Simulation summary

SiMe2(NMe2)2 adsorbed on bare Mo(110), intact molecule, surface coverage 0.89 nm^-2
functional: rev-vdW-DF2
remark: at best metastable, as a reacted form is lower in r2SCAN+rVV10
shortest N-Mo bond length between adsorbate and surface: 2.39 Å